Calculated properties

BiSb3O8 (C2), +2% biaxial strain in the (001) plane / MS1 / elastic strain energy 6.794 meV per atom / average in-plane stress (σxx + σyy)/2 (tensile > 0) 4.243 GPa
orthorhombic perovskite YInO3, (010) biaxial strain, ε = -0.8% / PET-OMat-S+D3(BJ) (machine-learned potential) / elastic strain energy 1.215 meV per atom / average in-plane stress (σxx + σyy)/2 (tensile > 0) -1.875 GPa
cubic KTaO3, +2.4% [110]/[001] shear strain / AM05 / elastic strain energy 2.311 meV per atom / shear component of the stress tensor 2.484 GPa
Cu2ZnSiS2Se2 (No. 42), (001) in-plane biaxial strain of -3%, no out-of-plane cell relaxation / MACE-MPA-0 (machine-learned potential) / elastic strain energy 18.60 meV per atom / average in-plane stress (σxx + σyy)/2 (tensile > 0) -5.327 GPa
3R-WS2, +1.5% [1-100]/[11-20] shear strain / PET-OMAD-S+D3(BJ) (machine-learned potential) / elastic strain energy 1.172 meV per atom / shear component of the stress tensor 1.506 GPa
PbNb2O6 (C2/m), +1.5% biaxial strain in the (001) plane / r²SCAN / elastic strain energy 3.976 meV per atom / average in-plane stress (σxx + σyy)/2 (tensile > 0) 2.844 GPa
O1-NiO2 (P-3m1), +2.4% shear strain between [1-100] and [0001] / MACE-MPA-0+D3(BJ) (machine-learned potential) (remark: doubtful: it relaxed to a cell whose proportions differ from the given one's by over 8%) / elastic strain energy 1.056 meV per atom / shear component of the stress tensor 1.190 GPa
LiNbO3-type ZnGeO3, uniaxial strain ε = -2% along [11-20] / PET-OMAD-S (machine-learned potential) / elastic strain energy 3.574 meV per atom / uniaxial stress σ (positive in tension) -6.019 GPa